| Formula | Symmetry | Functional | Mean atomic volume [Å³/atom] |
|---|---|---|---|
| ordered In₀.₈Ga₀.₂N | Immm | r2SCAN meta-GGA | 12.0 |
| MoZr₅N₆ | P-6m2 | AM05 | 11.4 |
| HfMgAl2 | P4/mmm | r2SCAN meta-GGA | 17.9 |
| NdOs2Al2B | P4/mmm | r2SCAN meta-GGA | 16.6 |